Calculated properties

PBEsol gives ordered Mg<sub>0.25</sub>Zn<sub>0.75</sub>S [#215] an average electron effective mass of 0.19 m0.
r²SCAN predicts that ScCr<sub>2</sub>AlO<sub>6</sub> [#146] has an elastic tensor component C<sub>44</sub> of 131.6 GPa, a maximum spin magnetic moment on a single atom of 2.592 μ_B, an orbital magnetic moment of the most magnetic element of -0.022 μ_B, a Poisson's ratio from the Hill-averaged bulk and shear moduli of 0.282, an isotropic aggregate V<sub>P</sub> of 9.151 km/s and a v<sub>t</sub> (polycrystal) of 5.044 km/s.